monoclinic hafnia (P2₁/c), titanium–oxygen defect pair (Ti_Hf–Oᵢ) by DFT-HSE06 → trap level Et − Ev (3-/2-) 4.08 eV, trap depth Ec − Et (3-/2-) 1.60 eV, trap level Et − Ev (4-/3-) 5.55 eV, trap depth Ec − Et (4-/3-) 0.14 eV
sillenite-type Bi₁₂GeO₂₀, hydrogen at an interstitial site (Hᵢ) by DFT-HSE06 → trap level Et − Ev (-/+) 3.00 eV, trap depth Ec − Et (-/+) 0.62 eV